ordered Cd0.125Hg0.75Zn0.125Se [P-42m] by HSE06 hybrid DFT -> theoretical max. energy gap near EF 0.287 eV, theoretical occupied-unoccupied gap 0.287 eV
LiFeSn2O6 (lithium iron tin oxide) [C2/c], Ru(Fe) center, 1 in 4 by r2SCAN meta-GGA (remark: not the ground state) -> theoretical max. energy gap near EF 0.547 eV, theoretical occupied-unoccupied gap 0.481 eV